Simulation summary

Q: What does HSE give for ordered Sn₀.₅Si₀.₅ (space group P6₃mc, No. 186)?
A: The formation enthalpy is 0.16 eV per atom.

Q: What does r²SCAN give for CuSc₂AsS₂ (space group R3m, No. 160)?
A: The formation enthalpy is -1.51 eV per atom.

Q: What does r²SCAN give for KBaInMoO₆ (space group F4̄3m, No. 216)?
A: The formation enthalpy is -2.36 eV per atom.

Task: estimate the r²SCAN result for barium niobium oxide (Ba₅Nb₃O₁₁) (space group P4/mmm, No. 123).
Answer: formation enthalpy -3.04 eV per atom

Task: estimate the r2SCANh result for silver tantalum oxide (AgTaO₃) (space group R3̄c, No. 167).
Answer: formation enthalpy -2.25 eV per atom

Task: estimate the GGA-PBEsol result for the Dy-Hf-Ru compound Dy₂HfRu₃ (space group P4/mmm, No. 123).
Answer: formation enthalpy -0.44 eV per atom

Q: What does r²SCAN give for Ca3Sc2Si3O12 (space group Ia-3d)?
A: The formation enthalpy is -3.46 eV per atom.

Q: What does PBE0 give for magnesium titanium oxide (Mg₂Ti₃O₈) (space group P1̄, No. 2)?
A: The formation enthalpy is -3.11 eV per atom.

Q: What does r2SCAN+U+rVV10 give for manganese vanadium chloride (MnV₅Cl₁₂) (space group C2/m, No. 12)?
A: The formation enthalpy is -1.62 eV per atom.

Task: estimate the r²SCAN result for CaPb₂TeO₆ (space group P3̄, No. 147).
Answer: formation enthalpy -1.47 eV per atom

Task: estimate the r²SCAN result for K₃SrScTi₃O₁₀ (space group Pm, No. 6).
Answer: formation enthalpy -3.03 eV per atom

Q: What does r2SCAN+U give for copper ruthenium oxide (CuRuO₂) (space group P2₁/m, No. 11)?
A: The formation enthalpy is -0.86 eV per atom.

Q: What does r2SCAN+rVV10 give for magnesium gallium aluminum telluride (Mg₃GaAlTe₄) (space group I4̄m2, No. 119)?
A: The formation enthalpy is -0.73 eV per atom.

Task: estimate the HSE result for zinc thorium nitride (ZnThN₂) (space group P4/mmm, No. 123).
Answer: formation enthalpy -0.77 eV per atom

Q: What does r2SCAN+rVV10 give for the Cd-In-Al compound Cd₃In₄Al (space group I4/mmm, No. 139)?
A: The formation enthalpy is 0.09 eV per atom.

Task: estimate the r²SCAN result for Ga₄OSe₅ (space group P1, No. 1).
Answer: formation enthalpy -0.86 eV per atom

Task: estimate the r²SCAN result for the Sc-Ru-Zn-Al compound Sc₄Ru₂ZnAl (space group P4/mmm, No. 123).
Answer: formation enthalpy -0.54 eV per atom

Q: What does r²SCAN give for ZnSbAs (space group P4₁2₁2, No. 92)?
A: The formation enthalpy is -0.16 eV per atom.

Task: estimate the r2SCAN+U result for CuSc3O5 (space group Pbam).
Answer: formation enthalpy -3.28 eV per atom

Task: estimate the r2SCAN+U result for CoTiNb2O8 (space group C2).
Answer: formation enthalpy -2.78 eV per atom

Q: What does r²SCAN give for hafnium titanium nitride (Hf₂Ti₅N₉) (space group C2/m, No. 12)?
A: The formation enthalpy is -1.79 eV per atom.

Task: estimate the r²SCAN result for the Mg-Hg compound Mg₂Hg (space group R3̄m, No. 166).
Answer: formation enthalpy -0.10 eV per atom
Experiment gives Mg2Hg (phase not stated) a formation enthalpy of -79.9 kJ/mol, or -0.276 eV/atom (298 K, Knudsen effusion mass spectrometry).

Task: estimate the r²SCAN result for CdGa₂GeAs₄ (space group I4̄2m, No. 121).
Answer: formation enthalpy -0.29 eV per atom

Task: estimate the r2SCAN+rVV10 result for MoSCl (space group F4̄3m, No. 216).
Answer: formation enthalpy -1.14 eV per atom

Task: estimate the HSE06+D3 result for Nb2S3 (space group R-3m).
Answer: formation enthalpy -1.20 eV per atom

Q: What does LDA give for half-Heusler TiNiSb?
A: The formation enthalpy is -0.56 eV per atom.

Task: estimate the r²SCAN result for CaMgAlSiP (space group P3m1, No. 156).
Answer: formation enthalpy -0.73 eV per atom

Q: What does r²SCAN give for barium palladium antimonide (BaPd₄Sb₄) (space group I4/m, No. 87)?
A: The formation enthalpy is -0.57 eV per atom.

Task: estimate the GGA-PBEsol result for Nb2Zn3Al3 (space group Pmmm).
Answer: formation enthalpy -0.30 eV per atom

Task: estimate the r²SCAN result for lithium nickel titanium oxide (Li₂Ni₅TiO₈) (space group Immm, No. 71).
Answer: formation enthalpy -1.79 eV per atom

Q: What does r²SCAN give for lutetium ruthenium boride (LuRuB₂) (space group Pnma, No. 62)?
A: The formation enthalpy is -0.70 eV per atom.

Task: estimate the r²SCAN result for BeZn8As6 (space group Cmm2).
Answer: formation enthalpy -0.20 eV per atom